Calculated properties

Within HSE06, Pb4S2SeTe (P4mm) (uniaxial [100] strain of +1.5%) is found to have a calculated band gap of 0.6 eV.